DFT results

DFT (PBE) predicts that cubic antiperovskite Ca₃SbN (-1% uniaxial deformation along [110]) has a strain energy of 0.860 meV atom⁻¹ and a uniaxial stress (tension positive) of -1.196 GPa.
PET-OMAD-S (machine-learned potential) gives LaSiGeTaO₈ (I4̄m2, no. 119) (under biaxial strain of +1.5% in the (100) plane, other dimensions fixed) a strain energy of 7.687 meV atom⁻¹ and a mean in-plane normal stress in the tension-positive convention of 6.323 GPa.
PET-OMAD-S (machine-learned potential) gives rutile VO₂ (under biaxial strain of +1% in the (001) plane, other dimensions fixed) a strain energy of 3.172 meV atom⁻¹ and a mean in-plane normal stress in the tension-positive convention of 5.218 GPa.
DFT (PBEsol) predicts that Ag3CuNi2Sn2 (Pm) (+2% uniaxial strain along [001], other dimensions held) has a strain energy of 3.077 meV atom⁻¹ and a uniaxial stress (tension positive) of 3.184 GPa.
DFT (LDA) predicts that ZnMgF₄ (Cmmm, no. 65) ((001) plane strained biaxially by -1.5%) has a strain energy of 3.188 meV atom⁻¹.
PET-OMat-S+D3(BJ) (machine-learned potential) gives MgKP (P4/nmm, no. 129) ((110) plane strained biaxially by -3%) a strain energy of 12.04 meV atom⁻¹ and a mean in-plane normal stress in the tension-positive convention of -2.878 GPa.
PET-MAD-S 1.6+D3(BJ) (machine-learned potential) gives Li₂HOI (Pnma, no. 62) (shear strain of +1.8% between the [100] and [010] directions) (remark: doubtful: it relaxed to a cell whose proportions differ from the given one's by over 8%) a strain energy of 0.008 meV atom⁻¹ and a τ_shear of 0.021 GPa.
vdW-DF-cx predicts that Pb₈HgAu (C222, no. 21) ((010) plane strained biaxially by -3%) (remark: doubtful: it includes the strain energy of another functional's geometry) has a strain energy of -4.555 meV atom⁻¹.
PET-OMat-S (machine-learned potential) predicts that Hf3Nb2N5 (R-3m) (+1% uniaxial strain along [1-100], other dimensions held) has a strain energy of 1.511 meV atom⁻¹ and a uniaxial stress (tension positive) of 4.113 GPa.
PET-MAD-S 1.6 (machine-learned potential) gives SnSiGe₂ (P4̄m2, no. 115) (uniaxially strained by -3% along [100], zero transverse strain) a strain energy of 8.382 meV atom⁻¹ and a uniaxial stress (tension positive) of -3.681 GPa.
CHGNet 0.3.0 (machine-learned potential) predicts that MnP-type NiSi (Pnma, no. 62) ((001) plane strained biaxially by +1.6%) has a strain energy of 1.810 meV atom⁻¹ and a mean in-plane normal stress in the tension-positive convention of 1.657 GPa.
rigid-ion Morse (force field) gives A-type Sc₂O₃ (+3.6% uniaxial deformation along [112̄0]) (remark: doubtful: it relaxed to a cell whose proportions differ from the given one's by over 8%) a strain energy of -22.33 meV atom⁻¹ and a uniaxial stress (tension positive) of -8.429 GPa.
PET-OMAD-S (machine-learned potential) predicts that W₂NbTa₂C₅ (C2/m, no. 12) (-1.5% uniaxial deformation along [001]) has a strain energy of 2.100 meV atom⁻¹ and a uniaxial stress (tension positive) of -4.107 GPa.
DFT (PBEsol) predicts that Mg₂SrCO (P3m1, no. 156) (under biaxial strain of -2.4% in the (101̄0) plane, other dimensions fixed) has a strain energy of 10.29 meV atom⁻¹ and a mean in-plane normal stress in the tension-positive convention of -4.607 GPa.
PET-OMAD-S (machine-learned potential) predicts that Al₂GaInP₄ (P4̄2m, no. 111) (uniaxially strained by -3.6% along [001], zero transverse strain) has a strain energy of 9.601 meV atom⁻¹ and a uniaxial stress (tension positive) of -4.042 GPa.
SevenNet-0 (machine-learned potential) predicts that Ti₃Hf₂N₅ (C2/m, no. 12) ((001) plane strained biaxially by -1.6%) has a strain energy of 7.478 meV atom⁻¹ and a mean in-plane normal stress in the tension-positive convention of -7.184 GPa.
DFT (r2SCAN) gives a two-dimensional crystal of TiHf₄Se₁₀ (under an in-plane biaxial strain of +2%) a strain energy of 8.425 meV atom⁻¹ and a mean in-plane stress (σ_xx + σ_yy)/2 (negative in compression) of 1.678 N/m.
rigid-ion Morse (force field) gives quartz-type GeO₂ ((101̄0) plane strained biaxially by +1%) a strain energy of 0.343 meV atom⁻¹ and a mean in-plane normal stress in the tension-positive convention of 0.273 GPa.
DFT (r2SCAN) gives ZrHf₃O₈ (P4̄2m, no. 111) (-2% uniaxial deformation along [001]) a strain energy of 4.410 meV atom⁻¹ and a uniaxial stress (tension positive) of -6.538 GPa.
PET-OMAD-S (machine-learned potential) predicts that Nb₂W (P3̄m1, no. 164) (under biaxial strain of +1% in the (0001) plane, other dimensions fixed) has a strain energy of 4.168 meV atom⁻¹ and a mean in-plane normal stress in the tension-positive convention of 3.886 GPa.
PET-MAD-S 1.6+D3(BJ) (machine-learned potential) gives Zn₃HgSe₂Te₂ (Pmm2, no. 25) (+1% uniaxial deformation along [100]) a strain energy of 0.511 meV atom⁻¹ and a uniaxial stress (tension positive) of 0.605 GPa.
PET-MAD-S 1.6 (machine-learned potential) predicts that CuAgS (P4/nmm, no. 129) (under biaxial strain of +3.6% in the (100) plane, other dimensions fixed) has a strain energy of 22.65 meV atom⁻¹ and a mean in-plane normal stress in the tension-positive convention of 5.726 GPa.
PET-OMAD-S+D3(BJ) (machine-learned potential) predicts that epsilon-InSe (under biaxial strain of +3% in the (0001) plane, other dimensions fixed) has a strain energy of 13.91 meV atom⁻¹ and a mean in-plane normal stress in the tension-positive convention of 2.519 GPa.
SevenNet-0 (machine-learned potential) gives TiZnMnO₄ (Imma, no. 74) (-0.75% uniaxial deformation along [001]) a strain energy of 0.217 meV atom⁻¹ and a uniaxial stress (tension positive) of -0.780 GPa.